Computed values

With GGA-PBEsol, we obtain for Ga1 O3 Y1 (R3c, no. 161) an electron band mass of 0.43 m_e.
With r²SCAN, we obtain for Na5 O6 Re1 (C2/m, no. 12) (remark: doubtful) an electron band mass of 1.68 m_e.
With WC, we obtain for Br2 I1 Tl3 (P-6m2, no. 187) an electron band mass of 0.22 m_e.
Calculations on Rb2ClI (P4/mmm) with r²SCAN+rVV10 yield an electron band mass of 0.34 m_e.
With GGA-PBEsol, we obtain for Br2 Cl4 Cs2 Pb1 Sn1 (I4/mmm, no. 139) an electron band mass of 0.14 m_e.
With PBE+D3(BJ), we obtain for ordered W0.5Mo0.5S0.5Se1.5 (Cm, no. 8) (remark: doubtful) an electron band mass of 0.56 m_e.
Calculations on Mg6SeSTe4 (Cm) with LAK (remark: doubtful) yield an electron band mass of 0.26 m_e.
With GGA-PBEsol, we obtain for ordered Mg0.25Zn0.75F2 (Immm, no. 71) an electron band mass of 0.46 m_e.
Calculations on LaAlSe3 (R3c) with GGA-PBE yield an electron band mass of 0.70 m_e.
Calculations on Al3 Ga2 In1 Sb6 (P1, no. 1) with GGA-PBE yield an electron band mass of 0.03 m_e.
With rev-vdW-DF2, we obtain for a sheet of hexagonal molybdenum ditelluride (3 layers) an electron band mass of 0.53 m_e.
Calculations on Cs1 Pt3 Rb1 S4 (Fmm2, no. 42) with r²SCAN (remark: doubtful) yield an electron band mass of 0.99 m_e.